Calculated properties

| formula | space group | case | functional | remark | result | lab value |
|---|---|---|---|---|---|---|
| CdBr3 | C2 | - | PET-OMAD-S (machine-learned potential) | - | mean atomic volume 36 Å3/atom | - |
| tetragonal NaInSnTe4 | I-4 | - | LDA | doubtful: it includes the strain energy of another functional's geometry | ΔE_f -0.3 eV per atom | - |
| Ta2Si | I4/mcm | +0.8% uniaxial strain along [100] | OFR2 | - | calculated energy band gap 0.0 eV | unstrained Ta2Si (I4/mcm): band gap = 0 eV (metallic, no gap) |
| Ga4P3Sb | I-42m | - | PBEsol | - | ΔE_f -0.3 eV per atom | - |